Simulation summary

Compound, System, Theory, Remark, Result
OH-terminated α-cristobalite SiO2(101) with 4.9 single Si-OH groups per nm², "band of the O-H stretch of hydrogen-bonded OH bonded to Hf and Si (one mode per cell) at the reacting site before the step O-HfBr3* + H → O-HfBr2* + HBr (earlier: HfBr4 binds at O-H and loses Br as HBr), 1.6 nm² supercell", PBEsol, -, mean length of the stretching bonds 0.999 Å
"NH2/NH-terminated β-Si3N4(0001) (6.0 NH2 nm⁻², 6.0 NH nm⁻²)", "band of the antisymmetric C-H stretch of CH3 bonded to N (mixed with the antisymmetric C-H stretch of CH3 bonded to C; the higher in wavenumber of 2 such; 2 modes per cell) at the reacting site after the step N-H* + Mo(NtBu)2(NMe2)2 → N-Mo(NtBu)2(NMe2)* + HNMe2, 1.5 nm² supercell", r²SCAN+rVV10, the product may have lower forms, mean length of the stretching bonds 1.093 Å; Cartesian force constant between the bond's two atoms (along the bond) 29.7 eV/Å²; share of the named motion in the band 77 %
"TiN(111) capped by a complete O layer occupying the sites the next N layer would take, one O in three bearing H", "band of the antisymmetric Si-C stretch of CH3 bonded to Si (mixed with the rock of CH3 bonded to Si; 2 modes per cell) at the reacting site after the step O-H* + SiMe3(NMe2) → O-SiMe3* + HNMe2, 0.9 nm² supercell", PBEsol, an idealized termination; the product may have lower forms, mean length of the stretching bonds 1.865 Å
clean W(110), "band of the C-O stretch of O bonded to C and W (mixed with the umbrella of CH3 bonded to C; the lower in wavenumber of 2 such; 2 modes per cell) at the reacting site after the step Ru(dmbd)(CO)3 → Ru(dmbd)(CO)2* + CO* (dmbd = 2,3-dimethylbutadiene), 1.1 nm² supercell", PBEsol, the product may have lower forms, mean length of the stretching bonds 1.274 Å